{"compound": "HfSiO4 in the amorphous state", "system": "one H2O molecule", "method": "r2SCAN on r2SCAN+rVV10 geometries", "remark": "not checked against measurements; a learned potential made the glass; for the intact gas, which may also react with the glass; in some cells a lower path may be missing, or the barrier is only a lower bound for its path, or the gas only turns or shifts at the saddle, or one of the path's saddles is unconfirmed, so the barrier may be too low", "barrier to permeation (highest point of the easiest path through the glass, relative to the free gas, median over 5 cells) [eV]": 0.55, "barrier to diffusion (highest point of the easiest path through the glass, relative to the lowest site, median over 5 cells) [eV]": 1.59}
{"compound": "bare Ru(0001)", "system": "reaction Hf(OtBu)4 → Hf(OtBu)3* + OtBu* (Hf(OtBu)4 = tetrakis(tert-butoxo)hafnium) at a full inhibitor layer of butylphosphonic acid (bound by BuPO3H2 → PC4H10O3* + ½ H2; 5.7 per nm²), less one molecule per cell,, 1.57 nm² cell", "method": "rev-vdW-DF2//r2SCAN+rVV10", "remark": "not checked against measurements; a surface atom is drawn up, over an unknown barrier; from a constrained structure, not a true saddle; the reference layer relaxed to a lower form", "transition-state energy (relative to the separated reactants) [eV]": 7.53, "activation barrier (from the adsorbed state) [eV]": 8.29, "shift of the transition-state energy by the inhibitor (inhibited less uninhibited surface, each at its best site) [eV]": 9.19}
{"compound": "Ga dangling bond (backed by three N) with added Cl near the interface of Al2SiO5 on GaN(0001)", "system": "Al2SiO5/GaN interface 1, gallium-polar (0001) orientation of the GaN, 0.8 Å into the GaN", "method": "HSE", "remark": "one site in one model; the site was built around H, so may be tight; a lower structure may be missing; the passivant also bonds to other atoms; not checked against measurements", "binding energy (positive if bound) relative to a free Cl atom (charge 0 before and after) [eV]": 2.45, "binding energy (positive if bound) relative to a free Cl atom (Fermi level at mid-gap of GaN) [eV]": 1.14, "binding energy (positive if bound) relative to a free Cl atom (Fermi level at the CBM of GaN) [eV]": 2.45}
{"compound": "fluorosilicate glass (SiOF) with 7% F (modelled as Si36F8O68)", "system": "one Cl2 molecule, at one cell's bottleneck, in a ring of 8 Si and 8 O atoms, centred 2.44 Å from the nearest atom of the undisturbed glass, closest contact Cl to O 2.84 Å", "method": "r2SCAN+rVV10", "remark": "the glass is a bond-switching model", "length of the hop over the barrier [Å]": 3.1, "largest net move of an atom of the glass in the hop over the barrier [Å]": 0.7, "barrier of that single hop from its shallower side (at coarser settings) [eV]": 0.59, "barrier of that single hop from its deeper side (at coarser settings) [eV]": 0.61}
{"compound": "gaseous ZrCpH3⁻", "system": "doublet, anion of: (cyclopentadienyl)trihydridozirconium", "method": "ωB97X-D3(BJ)", "smallest H-Zr-H angle [degrees]": 101, "largest H-Zr-H angle [degrees]": 107}
{"compound": "cubic GaAs", "system": "vacancy on the Ga sublattice, lowest-energy configuration for each charge state", "method": "DD-r2SCAN", "relaxation volume (charge -1, Fermi level at the valence band top) [Å³]": -11.5, "relaxation volume (charge -1, Fermi level at the conduction band bottom) [Å³]": -29.8, "slope of the formation energy with tensile biaxial strain in the (001) plane (charge -1, Fermi level at the valence band top, minimum over orientations) [meV/%]": 32, "slope of the formation energy with tensile biaxial strain in the (001) plane (charge -1, Fermi level at the valence band top, maximum over orientations) [meV/%]": 77, "slope of the formation energy with tensile strain under uniaxial stress along [110] (charge -1, Fermi level at the valence band top, minimum over orientations) [meV/%]": -11, "slope of the formation energy with tensile strain under uniaxial stress along [110] (charge -1, Fermi level at the valence band top, maximum over orientations) [meV/%]": 43}
{"compound": "the gas-phase ion-pair formation e⁻ + SnCp(OH) → Sn(OH)⁺ + Cp⁻ + e⁻", "method": "ωB97M-V//ωB97X-D3(BJ)", "remark": "not checked against measurements", "thermochemical threshold energy at 0 K [eV]": 7.54}
{"compound": "wurtzite-type AlN with boron substituted on 12.5% and gadolinium on 12.5% of the cation sites", "system": "fully relaxed, single Al36B6Gd6N48 SQS", "method": "GGA-PBEsol", "remark": "the same calculation in r2SCAN+rVV10 missed its lab check", "optical permittivity perpendicular to c": 5.29, "optical permittivity along c": 5.39}
{"compound": "hydrogen interstitial in a-Ga2O3", "system": "site-averaged value", "method": "HISS", "remark": "a learned potential made the glass; not checked against measurements", "lowest single-hop barrier (charge +1, the proton moves to another O) [eV]": 0.72, "lowest single-hop barrier (charge -1, from H on metal to a hydroxyl) [eV]": 1.59}
{"compound": "monoclinic HfO2", "system": "C interstitial, N↑ − N↓ equivalent to 0 μB at q = +2 and 1 μB at q = +1", "method": "HISS", "remark": "such values missed their lab check", "vertical emission energy if radiative (electron capture at charge +2) [eV]": 0.97, "vertical photoionization energy (electron release from charge +1) [eV]": 4.23}
{"compound": "isolated neutral As–I diatomic system", "system": "lowest-lying state found, measured from the free-atom dissociation limit", "method": "scalar-relativistic CCSD(T)", "remark": "not checked against measurements", "interaction energy (0.8 Å apart) [eV]": 523.3, "interaction energy (0.9 Å apart) [eV]": 321.9, "interaction energy (1 Å apart) [eV]": 204.2, "interaction energy (1.1 Å apart) [eV]": 133.8, "interaction energy (1.2 Å apart) [eV]": 89.57, "interaction energy (1.3 Å apart) [eV]": 60.41}
{"compound": "surface reaction CH3N_ads → CH3_ads + N_ads on Al3Sc(111), Al/Sc termination", "method": "harmonic transition-state theory on RPBE//rev-vdW-DF2", "log10 of the forward rate constant in s⁻¹ (200 °C)": -5.0, "log10 of the forward rate constant in s⁻¹ (300 °C)": -1.6, "log10 of the forward rate constant in s⁻¹ (400 °C)": 0.8, "log10 of the backward rate constant in s⁻¹ (300 °C, per site at unit coverages)": -0.1}
{"compound": "bare W(110) surface", "system": "reaction [C5H4N]* + Ru(EtCp)2 → EtCp* + [C5H4N]Ru(EtCp)* (Ru(EtCp)2 = bis(ethylcyclopentadienyl)ruthenium) at a full inhibitor layer of pyridine (bound by pyridine → C5H4N* + ½ H2; 4.7 per nm²), A = 1.48 nm², P = 10 Pa", "method": "transition-state theory on r2SCAN+rVV10", "remark": "not checked against measurements; from a constrained structure, not a true saddle; with estimated vibrations", "log10 of the prefactor of the reaction from the adsorbed state in s⁻¹ (250 °C)": 12.6, "log10 of the rate constant of the reaction from the adsorbed state in s⁻¹ (250 °C)": -40.8}
{"compound": "the second transition state in the aqueous oxidation of the Si-H bond of Si(OH)-H on an edge of a ten-atom cage cut from silicon and capped with H, as on a (100) face (a cluster model of silicon) by peracetic acid", "system": "3 further explicit waters, etchant at 1 mol/L, multistep oxidation; at this point: H-O forms, Si-H breaks, O-O breaks and 3 H transfers", "method": "B3LYP-D4/C-PCM", "Si-H distance (bond to the leaving group) [Å]": 1.585, "magnitude of the imaginary frequency [cm-1]": 561}
{"compound": "one Bi atom on free-standing monolayer h-BN with a four-atom hole (one N and its three neighbours)", "method": "RPBE on r2SCAN+rVV10 geometries", "remark": "not checked against measurements; leaving the opening costs more", "barrier to pass through the sheet from where it lands [eV]": 0.30}
{"compound": "amorphous Ga-Zn oxide (Ga:Zn = 1:2)", "system": "Zn atom (bonded to 4 O and 1 H; to 5 O without the defect; 1.85 Å from the defect) at an O vacancy holding one H (charge +1; as H on metal; the missing O was bonded to 2 Ga and 1 Zn; nearest metals Ga at 1.8 Å, Zn at 1.9 Å, Zn at 2.5 Å, Ga at 3.2 Å and Zn at 3.6 Å)", "method": "r²SCAN", "remark": "such values missed their lab check; a learned potential made the glass; includes a lasting rearrangement of the glass; the sign means little, as η is near 1", "quadrupole coupling C_Q of ⁶⁷Zn [MHz]": 22.7, "field-gradient asymmetry η": 0.98}
{"compound": "InGaZnO4", "space_group": "P2/m", "system": "F on O's site next to interstitial F, Ga and Zn ordered in rows, charge +2, spin 1, on the O site with 2 Ga and 2 Zn at a mean 1.99 Å, about C1 symmetry, nucleus: F with 1 Ga at 1.89 Å and 2 Zn at 2.00 to 2.03 Å, part of the defect, 4.51 Å from the atom with the most spin", "method": "r2SCAN on HSE06 geometries", "remark": "the defect's images may have set the spin's place", "net spin on the atom (in its Voronoi cell) [electrons]": 0.020}
{"compound": "gaseous BiCl", "method": "PBE0-D3(BJ)", "remark": "spin-orbit coupling is treated only roughly", "dipole moment [D]": 2.89, "HOMO energy [eV]": -6.22, "computed HOMO-LUMO gap [eV]": 3.29, "zero-point energy [kJ/mol]": 2.0, "standard entropy at 298 K [J/(mol K)]": 255, "harmonic wavenumber of the strongest infrared band [cm-1]": 336}
{"compound": "an isolated pair of neutral Ar and Cd atoms", "system": "lowest electronic state found, relative to the separate atoms", "method": "scalar-relativistic PBE0", "remark": "not checked against measurements; the basis may hold a barely bound electron too tightly", "interaction energy (0.45 Å apart) [eV]": 2094.5}
{"compound": "gaseous AuMe(CNMe)", "system": "name: methyl(methyl isocyanide)gold", "method": "binary-encounter-Bethe (BEB) theory on Hartree-Fock orbitals with an ωB97M-V threshold", "remark": "not checked against measurements; Hartree-Fock's electronic state may differ from DFT's", "total electron-impact ionization cross section at 10 eV [Å²]": 0.333, "total electron-impact ionization cross section at 12 eV [Å²]": 0.869, "total electron-impact ionization cross section at 15 eV [Å²]": 2.51, "total electron-impact ionization cross section at 20 eV [Å²]": 5.63, "total electron-impact ionization cross section at 30 eV [Å²]": 10.3, "total electron-impact ionization cross section at 50 eV [Å²]": 14.2}
{"compound": "HF-assisted hydrolysis of the Si–N bond in the silicon nitride cluster model SiF3-NHSiH3 in aqueous solution", "system": "associative pathway, 3 additional explicit waters, etchant concentration 1 mol/L", "method": "DLPNO-CCSD(T)/CBS//B3LYP-D4 plus ωB97M-V/SMD solvation", "remark": "this method missed its lab check; in ωB97M-V/SMD it lies below a neighboring minimum, so is no barrier from that side; the vibrations don't confirm a saddle", "Gibbs energy of the first transition state relative to the separated reactants (Si-O forms, 25 °C) [kJ/mol]": 32.7}
{"compound": "hydroxylated monoclinic ZrO2(-111), with 4.5 bridging OH per nm²", "system": "reaction O-H* + MoCl5 → O-MoCl4* + HCl at a full inhibitor layer of acetylacetone (enol) (bound by Hacac + OH* → C5H7O2* + H2O; 3.0 per nm²), less one molecule per cell,, 1.33 nm² cell, gas at 10 Pa", "method": "transition-state theory on HSE06-D3(BJ)//r2SCAN+rVV10", "remark": "not checked against measurements; from a constrained structure, not a true saddle; the reference layer relaxed to a lower form; the top may be a constrained point on the way into the layer; with estimated vibrations", "Arrhenius activation energy of the reaction from the adsorbed state (400 °C) [eV]": 0.29, "log10 of the rate constant of the reaction from the adsorbed state in s⁻¹ (400 °C)": 9.1, "log10 of the reverse rate constant in s⁻¹ (400 °C)": 3.5, "log10 of the reaction probability per collision (400 °C)": -2.2}
{"compound": "OH-terminated amorphous SiO2 (4.1 OH nm⁻²)", "system": "reaction RuCpEt(CO)2 → Ru(C5H5)Et(CO)* + CO (RuCpEt(CO)2 = dicarbonyl(cyclopentadienyl)(ethyl)ruthenium), A = 1.45 nm² per cell", "method": "HSE06-D3(BJ)//r2SCAN+rVV10", "remark": "r2SCAN+rVV10 missed its lab check on barriers; one patch of a glass that a learned potential made; the slab has a lower form", "activation barrier (from the adsorbed state) [eV]": 2.46, "transition-state energy (relative to the separated reactants) [eV]": 1.30}
{"compound": "aqueous Si-O scission with HF as the etching species (Si(OSiH3)F2-OSiH3 cluster for SiO2)", "system": "4 extra explicit H2O, [etchant] = 1 M, associative alternative to the lowest pathway found", "method": "r2SCAN-D4/SMD//B3LYP-D4", "remark": "this method missed its lab check", "Gibbs energy barrier at 25 °C (largest rise from the reactants or any minimum reached first) [kJ/mol]": 45.6}
{"compound": "Al7ScN8", "space_group": "Cm, #8", "system": "P-on-N substitution, ordered alloy, Wyckoff position 2a, coordinated by 4 Al at an average distance of 1.94 Å", "method": "HSE", "distance from the P atom to its nearest neighbour, Al (charge 0) [Å]": 2.24, "displacement of the P atom from the lattice site (charge 0) [Å]": 0.03}
{"compound": "Br2 adsorbed on bare Co(0001)", "system": "coverage 1.19 per nm², reacted: split into 2 × Br (on Co), 1 Br-Br bond opened", "method": "r2SCAN+rVV10", "net Bader charge on the adsorbate's original atoms [e]": -0.92, "work function change on adsorption [eV]": -0.21, "magnitude of the adsorbate's Hirshfeld spin moment [μB]": 0.17}
{"compound": "S-doped InAs (F-43m, 2.8×10²⁰ cm⁻³, 1.56% of As sites substituted)", "system": "periodically repeated neutral impurity, at the pure host's r2SCAN+rVV10 lattice constants, SOC not included", "method": "LAK on r2SCAN geometries", "remark": "the same calculation in HSE06 missed its lab check", "rise of the absorption edge (undoped host with as many electrons in rigid bands) [eV]": 1.153, "optical effective mass (undoped host with as many electrons in rigid bands) [m_e]": 0.242, "unscreened plasma energy (undoped host with as many electrons in rigid bands) [eV]": 1.26}
{"compound": "RhMoP", "space_group": "Pnma, #62", "system": "after r2SCAN structural relaxation, unit cell with b < a < c", "method": "r2SCAN + Boltzmann transport with a constant mean free path", "remark": "not checked against measurements", "transverse orbital magnetoresistance Δρ/ρ (averaged over three axes, with field times mean free path at 100 T nm) [%]": 2.1, "transverse orbital magnetoresistance Δρ/ρ (averaged over three axes, with field times mean free path at 1000 T nm) [%]": 66, "longitudinal orbital magnetoresistance Δρ/ρ (averaged over three axes, with field times mean free path at 100 T nm) [%]": 0.84, "longitudinal orbital magnetoresistance Δρ/ρ (averaged over three axes, with field times mean free path at 1000 T nm) [%]": 20}
{"compound": "4H-SiC (11-20) surface with all dangling bonds capped by H", "system": "neutral N atom on C's site, A = 1.07 nm² per surface cell", "method": "r2SCAN+rVV10", "mean length of the N atom's bonds to the host (in the top atomic layer) [Å]": 1.88, "mean length of the N atom's bonds to the host (in the third atomic layer) [Å]": 1.91, "mean length of the N atom's bonds to the host (in the fourth atomic layer) [Å]": 1.92, "mean length of the N atom's bonds to the host (in the fifth atomic layer) [Å]": 1.92, "mean length of the N atom's bonds to the host (in the top atomic layer, without that site's H) [Å]": 1.76}
{"compound": "gaseous BiF5", "system": "name: bismuth pentafluoride", "method": "binary-encounter-Bethe (BEB) theory on Hartree-Fock orbitals with an ωB97M-V threshold", "remark": "not checked against measurements", "total electron-impact ionization cross section at 20 eV [Å²]": 0.354, "total electron-impact ionization cross section at 30 eV [Å²]": 2.64, "total electron-impact ionization cross section at 50 eV [Å²]": 5.39, "total electron-impact ionization cross section at 70 eV [Å²]": 6.68, "total electron-impact ionization cross section at 100 eV [Å²]": 7.37, "total electron-impact ionization cross section at 200 eV [Å²]": 6.97}
{"compound": "amorphous In-Ga-Zn oxide (In:Ga:Zn = 1:2:1)", "system": "Ga atom (bonded to 4 O; 3.44 Å from the defect) at an O vacancy holding one H (charge -1; as H on metal; the missing O was bonded to 1 In, 2 Ga and 1 Zn; nearest metals Ga at 1.6 Å, In at 1.8 Å, Ga at 2.1 Å, Zn at 2.6 Å and Zn at 3.6 Å)", "method": "HSE06 on r2SCAN geometries", "remark": "such values missed their lab check; a learned potential made the glass; metals trap two of the electrons, and in HSE06 such forms are almost never as stable as charge +1", "quadrupole coupling C_Q of ⁷¹Ga [MHz]": -25.1}
{"compound": "neutral complex [Sb(H3SiO4)(OH)2(H2O)] in water", "system": "seesaw, singlet, ligand bound by 1 O, protonated at O ×3; ligand, in any protonation state: silicate", "method": "ωB97M-V/SMD//B3LYP-D4 with no outer waters", "HOMO energy [eV]": -10.066, "LUMO energy (may be a diffuse state) [eV]": 0.721, "continuum solvation energy [kJ/mol]": -171.5, "dipole moment [D]": 15.87}